DFT results

formula; system; theory; remark; result
near-interfacial H_i defect in an a-Al2O3/a-SiO2 stack; 4.7 Å into the amorphous SiO2 from interface 1, bonded to 1 O at charge +1, bonded to 1 Si at charge -1; HSE06; "one site in one model; a metastable level; the H stays a proton, with its electrons on the stack's own atoms; not converged with the cell's size; this method missed its lab check; includes rebonding"; "vertical level above valence band of amorphous Al2O3 (charge -1 to 0) 1.04 eV; relaxation energy after the vertical transition (charge -1 to 0) 2.51 eV; mass-weighted displacement ΔQ between the charge states (0/-1) 10.3 amu^½ Å"
single In-for-Si substitution in the top atomic plane of the Mo/Si-terminated tetragonal MoSi2(110) slab; In relaxes off the site; rev-vdW-DF2; this method missed its lab check on pure metals; "substitution energy (In taken from gaseous InH3 minus 3/2 H2, Si returned to solid Si) -1.73 eV; segregation energy (from the like site 4.5 Å deep, negative if this site is favored) -1.94 eV"